{"formula": "Y2Sc6SbAs7", "sg": "Imm2, no. 44", "xc": "SevenNet-l3i5 (machine-learned potential)", "bulk modulus [GPa]": 77}
{"formula": "As3Se4", "sg": "C2/m, no. 12", "xc": "r2SCAN+D3(BJ)", "remark": "doubtful: a reported test of magnetic order or of stability may not show what is said of it", "cell length a [Å]": 7.220, "b-axis length [Å]": 3.675, "length of lattice vector c [Å]": 12.69}
{"formula": "EuCuOSe (100)", "sg": "P4/nmm, no. 129", "case": "film thickness 5.9 Å", "xc": "BEEF-vdW", "workfunction [eV]": 4.62}
{"formula": "Y4Zn3Ga", "sg": "R-3m", "case": "neutral Zn vacancy (14-fold site), 32-atom cell", "xc": "DFT-PBEsol", "density of states within about 0.4 eV of the Fermi energy [states/eV per atom]": 0.832}
{"formula": "ordered Ta0.5Nb0.5As", "sg": "Imm2, no. 44", "case": "neutral V_As center (next to 2 Nb and 4 Ta), biaxial ε_∥ = -2.4% on (001) ≡ {001}_tet, 36 atoms/cell", "xc": "optB86b-vdW", "calculated occupied-unoccupied gap [eV]": 0.000}
{"formula": "A15 Mo3Al", "case": "Bi_Mo center, 1 of 24 replaced", "xc": "DFT (LDA)", "density of states within about 0.4 eV of the Fermi energy [states/eV per atom]": 0.545}
{"formula": "RuCo4Ni", "sg": "Amm2", "case": "(010) surface, 7.5 Å film", "xc": "DFT-PBEsol", "surface energy σ [J m-2]": 3.02}
{"formula": "Sc6FeRu8Sn3", "sg": "Cm, no. 8", "case": "middle dopant pair", "xc": "PET-OMat-S (machine-learned potential)", "energy of the pair relative to the two isolated defects [eV]": -0.047}
{"formula": "CsClF6 (11-20)", "sg": "R-3m, no. 166", "case": "film thickness 5.7 Å", "xc": "DFT-PBEsol", "surface energy σ [J m-2]": 0.08}
{"formula": "CaCo2Si2", "sg": "I4/mmm", "xc": "DFT-PBEsol", "atomic volume [Å3/atom]": 14.5}
{"formula": "SrTcO3 (100)", "sg": "C2/m, no. 12", "case": "film thickness 18.2 Å", "xc": "HISS", "calculated bandgap [eV]": 2.08}
{"formula": "RbK2P", "sg": "Fm-3m", "xc": "DFT-PBEsol", "remark": "doubtful", "direction-averaged hole mass m_h (harmonic mean) [mₑ]": 1.014}